Simulation summary

When the gas-phase dissociative electron attachment e⁻ + As(NMe2)3 → As(NMe2)2 + NMe2⁻ is calculated with B2GP-PLYP-D3(BJ)//ωB97X-D3(BJ) (remark: not checked against measurements), the thermochemical threshold energy at 0 K is 1.99 eV.

We ran RPBE-D3//r2SCAN+rVV10 on WCl$_{6}$/a-SiO$_{2}$ with 4.1 surface OH groups per nm² (coverage 0.69 × 10¹⁴ cm⁻², molecular state) (remark: the same calculation in r2SCAN+rVV10 missed its lab check; one small patch, and a learned potential made the glass; the surface is metastable, as it has a lower form) and found that its adsorption energy (negative if bound) is -0.79 eV.

When YB$_{2}$C$_{2}$ (space group No. 127) (relaxed using the r2SCAN functional) is calculated with HSE06 + Boltzmann transport with a constant relaxation time (remark: the same calculation in r2SCAN missed its lab check on Hall coefficients for a constant mean free path), the ordinary weak-field Hall coefficient at 295 K (negative if electron-like) (field along a) is -2.52 ×10⁻¹⁰ m³/C, the ordinary weak-field Hall coefficient at 295 K (negative if electron-like) (field along c) is -2.92 ×10⁻¹⁰ m³/C and the ordinary weak-field Hall coefficient at 295 K (negative if electron-like) (averaged over directions) is -2.65 ×10⁻¹⁰ m³/C.

When thermal AB-cycle ALD of NiAl (A = NiCl$_{2}$, B = Al(C$_{2}$H$_{5}$)$_{3}$) on Al/Ni-terminated NiAl(110) (doses: 10 Pa for 2 s then 100 Pa for 10 s, with 5 s purges) is calculated with a mean-field microkinetic model on rev-vdW-DF2 (worse than guessing on published processes) (remark: this model missed its lab check; growth from the precursor alone may be false; self-limited growth, with solid C favoured; the amount may depend on the film's assumed reach), the net Al growth per cycle (300 °C) is 12 atoms/nm² and the net Ni growth per cycle (300 °C) is 11 atoms/nm².

When the reaction Rh(Me-amd)(CO)2* → Rh(Me-amd)(CO)* + CO* on Al/Rh-terminated RhAl(110) (Me-amd: N,N'-dimethylacetamidinate) is calculated with harmonic transition-state theory on RPBE//rev-vdW-DF2, the log10 of the forward rate constant in s⁻¹ (200 °C) is 11.3, the log10 of the forward rate constant in s⁻¹ (300 °C) is 11.7, the log10 of the forward rate constant in s⁻¹ (400 °C) is 12.0, the log10 of the backward rate constant in s⁻¹ (300 °C, per site at unit coverages) is 5.6 and the log10 of the reaction probability per collision from the gas (300 °C) is -0.3.

We ran rev-vdW-DF2 on subsurface interstitial N under the Si-terminated MnP-type RhSi(011) surface (axes b < a < c, 1.3 N atoms/nm², most stable site 2.15 to 4.3 Å deep) (remark: a whole plane shifted sideways, so it may depend on the slab's size) and found that its largest displacement of a host atom is 0.67 Å and its strain energy of the host lattice is 1.66 eV.

We ran optB88-vdW//rev-vdW-DF2 on the reaction Al(Me-amd)Cl* → Al(Me-amd)* + Cl* on Al-terminated θ-CuAl2(001) (Me-amd: N,N'-dimethylacetamidinate) (remark: this method puts whole depositions too far uphill) and found that its reaction energy (each species adsorbed separately) is 0.45 eV.

When substitutional N at the O site in amorphous InGaZnO$_{4}$ quenched at 270 K/ps (O position, pre-defect bond distances (Å): 1.90 (Ga), 1.98 (Zn), 2.05 (Zn), 2.19 (In)) is calculated with HSE06 (relaxed in HSE06) (remark: a learned potential made the glass; not checked against measurements, and a related check on crystals missed; one site in one model), the effective correlation energy U is -0.05 eV.